First-principles data

| Crystal | Case | Theory | Remark | Result |
|---|---|---|---|---|
| gas-phase formation of RhClF5 and SiCl3F from RhF6 and SiCl4 via ligand exchange | - | ωB97X-D3(BJ) | - | d(Rh-F) for the reacting bond of reactant 1 1.81 angstrom; Mayer bond order (MBO) of the reactive Rh–F bond in the first reactant 0.90; Hirshfeld atomic charge on rhodium in reactant 1 1.05 e; separation between the Si and Cl atoms of the second reactant's reacting bond 2.02 angstrom; MBO of the reacting Si–Cl bond in reactant 2 1.25; silicon partial charge in reactant 2 (Hirshfeld scheme) 0.34 e |
| gas-phase proton-transfer reaction Rh(NH2)3F3 + NH3 → Rh(NH2)4F2 + HF | - | ωB97X-D3(BJ) | spin-contaminated | d(Rh-F) for the reacting bond of reactant 1 1.95 angstrom; Mayer bond order (MBO) of the reactive Rh–F bond in the first reactant 0.70; Hirshfeld atomic charge on rhodium in reactant 1 0.63 e |
| saddle point for the gas-phase RhF6 + CH3OH → Rh(CH3O)F5 + HF protonolysis reaction | doublet pathway | ωB97X-D3(BJ) | spin-contaminated | interatomic distance R(Rh-F) of the cleaving bond 2.19 angstrom; bond order (Mayer) of the Rh–F bond undergoing cleavage 0.27; interatomic distance R(H-O) of the cleaving bond 2.33 angstrom; bond order (Mayer) of the H–O bond undergoing cleavage 0.00; forming Rh–O bond length 2.50 angstrom; Mayer bond order (MBO) of the Rh–O bond being formed 0.29 |